First-principles data

rhombohedral GaAl<sub>3</sub>P<sub>3</sub>Sb (R3m, No. 160) by r2SCAN => mean electron mass 0.24 electron masses
wadsleyite-type zinc orthosilicate, (100) in-plane biaxial strain of -1.2% by PBEsol => mean electron mass 0.31 electron masses
ZnGaNO (Pca21), +1.5% uniaxial strain along [100] by r2SCAN => mean electron mass 0.18 electron masses
tetragonal Cs<sub>2</sub>CuAuCl<sub>2</sub>Br<sub>4</sub> (I4/mmm, No. 139), -3% [100] uniaxial strain by r2SCAN => mean electron mass 0.24 electron masses
F (I4/m), at 8 GPa by rev-vdW-DF2 => mean electron mass 1.81 electron masses
triclinic C<sub>3</sub>H<sub>6</sub>N<sub>8</sub> (P-1, No. 2), at 2 gigapascals by HSE06+D3(BJ) (remark: doubtful) => mean electron mass 3.66 electron masses
orthorhombic BT2 (Pnma, No. 62) by r2SCAN => mean electron mass 2.09 electron masses
PbSnZn2Te4 (P3m1) by r²SCAN+D3(BJ) => mean electron mass 0.53 electron masses
KGeP (R3m) by HSE06 => mean electron mass 0.31 electron masses
orthorhombic Mg<sub>2</sub>TeO<sub>5</sub> (Cmcm, No. 63) by r2SCAN => mean electron mass 0.46 electron masses
monoclinic sodium potassium niobate (Cm, No. 8) by r2SCAN => mean electron mass 0.57 electron masses
tetragonal Ba<sub>4</sub>Bi<sub>2</sub>S (I4/mmm, No. 139), at 4.5 gigapascals by SG4 (remark: doubtful: the gap is so narrow that the bands may be inverted) => mean electron mass 0.29 electron masses
triclinic C<sub>6</sub>H<sub>6</sub>N<sub>4</sub>O<sub>2</sub> (P-1, No. 2), at 2 gigapascals by rVV10 => mean electron mass 2.52 electron masses
Y2PdZnO6 (R-3) by PBEsol => mean electron mass 2.61 electron masses
triclinic C<sub>6</sub>H<sub>22</sub>Br<sub>4</sub>N<sub>2</sub>Sn (P-1, No. 2), at 2 gigapascals by rVV10 => mean electron mass 1.04 electron masses
GaBN2 (Aem2) by LDA (remark: doubtful) => mean electron mass 0.67 electron masses
Bi3GaS3Te3 (Pm), on the lattice of Bi3SbS3Te3 by r²SCAN+rVV10 => mean electron mass 0.34 electron masses
orthorhombic CsKHgPb (Ama2, No. 40) by PBEsol => mean electron mass 0.63 electron masses
rhombohedral Zn<sub>2</sub>Sc<sub>3</sub>AlO<sub>8</sub> (R-3m, No. 166), in the Zn<sub>2</sub>Ga<sub>3</sub>AlO<sub>8</sub> lattice by PBEsol => mean electron mass 0.49 electron masses
monoclinic SrCa<sub>3</sub>Zn<sub>2</sub>N<sub>2</sub>As<sub>2</sub> (Pm, No. 6) by PBEsol => mean electron mass 0.70 electron masses
monoclinic lanthanum monosilicate (C2/c, No. 15), (001) in-plane biaxial strain of -3% by HSE06 => mean electron mass 0.70 electron masses
monoclinic BaSrBi<sub>4</sub>O<sub>12</sub> (C2/m, No. 12), (001) in-plane biaxial strain of +1.6%, no out-of-plane cell relaxation by PBEsol => mean electron mass 0.40 electron masses
orthorhombic YSc<sub>3</sub>In<sub>2</sub>N<sub>6</sub> (Amm2, No. 38), (001) in-plane biaxial strain of -2.4% by r2SCAN (remark: doubtful) => mean electron mass 0.39 electron masses
orthorhombic PbZn<sub>3</sub>S<sub>2</sub>Se<sub>2</sub> (Cmm2, No. 35) by HSE06 => mean electron mass 0.27 electron masses